Calculations on ScCu₄ZnGa₂ (space group #166) with r²SCAN yield a volume per atom of 14.1 Å3/atom.

With r²SCAN+U, we obtain for Co₂HTeO₆ (space group #1) a per-atom electron population of the occupied Co(3d) states of 7.1, a band center ε_3d − E_VBM of occupied Co states of -2.31 eV, a per-atom electron population of the occupied H(1s) states of 0.3, a band center ε_1s − E_VBM of occupied H states of -7.12 eV, a per-atom electron population of the occupied Te(5s) states of 0.7 and a band center ε_5s − E_VBM of occupied Te states of -9.98 eV.

With r²SCAN, we obtain for La₃ZnO₆ (space group #36) a mean net atomic charge of La from Bader analysis of 2.14 e, a mean net atomic charge of Zn from Bader analysis of 1.28 e and a mean net atomic charge of O from Bader analysis of -1.28 e.

Calculations on BaMgAgAs₂ (space group #119) with r²SCAN yield a ΔEf of -0.80 eV/atom.